Simulation summary

r2SCAN with independent particles and HSE06's gap run on AgNaKPS4 in I-4, gap: HSE06, wavelength: 1064, thickness: 500 finished: ion-clamped dielectric constant within the independent-particle approximation (IPA) = 4.41
r2SCAN+rVV10 with independent particles and HSE06's gap run on Mg2Li4ON2 in R3m finished: ion-clamped dielectric constant within the independent-particle approximation (IPA) = 3.92, polarization anisotropy of the absorption onset = 1.26 eV, theoretical maximum solar cell efficiency for a film 500 nm thick = 9.4 %, absorption coefficient at 589 nm = 0.00 per μm
r2SCAN with independent particles and r2SCAN's gap run on zirconium diselenide in Fd-3m finished: ion-clamped dielectric constant within the independent-particle approximation (IPA) = 11.94, polarization anisotropy of the absorption onset = 0.00 eV
PBE with independent particles and HSE06's gap run on K3ICl4 in P-3m1, gap: HSE06, wavelength: 589, thickness: 500 finished: ion-clamped dielectric constant within the independent-particle approximation (IPA) = 2.72
r2SCAN+rVV10 with independent particles and HSE06's gap run on AlLiCs2Cl6 in Fm-3m, gap: HSE06, wavelength: 589, thickness: 500 finished: ion-clamped dielectric constant within the independent-particle approximation (IPA) = 3.05
r2SCAN with independent particles and r2SCAN's gap run on Mg2SnS4 in Cmmm finished: ion-clamped dielectric constant within the independent-particle approximation (IPA) = 5.99, polarization anisotropy of the absorption onset = 0.05 eV
r2SCAN+rVV10 with independent particles and HSE06's gap run on BeLi2O2 in P-3m1, gap: HSE06, wavelength: 589, thickness: 500 finished: ion-clamped dielectric constant within the independent-particle approximation (IPA) = 3.01
r2SCAN+rVV10 with independent particles and HSE06's gap run on scandium oxychloride in Pmmn finished: ion-clamped dielectric constant within the independent-particle approximation (IPA) = 3.42, V_d = 38.4, polarization anisotropy of the absorption onset = 0.31 eV, theoretical maximum solar cell efficiency for a film 500 nm thick = 0.0 %, absorption coefficient at 589 nm = 0.00 per μm
an independent-particle absorption spectrum (r2SCAN, shifted to HSE06's gap) run on InSiTe3 in P-31m finished: ion-clamped dielectric constant within the independent-particle approximation (IPA) = 11.72, polarization anisotropy of the absorption onset = 0.05 eV, calculated optical absorption edge minus bandgap = 0.65 eV
r2SCAN+rVV10 with independent particles and HSE06's gap run on InNaGeTe4 in I-4 finished: ion-clamped dielectric constant within the independent-particle approximation (IPA) = 7.76, polarization anisotropy of the absorption onset = 0.09 eV, theoretical maximum solar cell efficiency for a film 500 nm thick = 13.5 %, absorption coefficient at 589 nm = 0.49 per μm
r2SCAN+rVV10 with independent particles and HSE06's gap run on Cs2Ge2Se5 in C2/c finished: ion-clamped dielectric constant within the independent-particle approximation (IPA) = 4.88, polarization anisotropy of the absorption onset = 0.07 eV, theoretical maximum solar cell efficiency for a film 500 nm thick = 5.6 %, absorption coefficient at 589 nm = 0.00 per μm
r2SCAN with independent particles and HSE06's gap run on boron sulfide in Cm finished: ion-clamped dielectric constant within the independent-particle approximation (IPA) = 3.89, V_d = 11.2, polarization anisotropy of the absorption onset = 0.21 eV, absorption coefficient at 589 nm = 0.00 per μm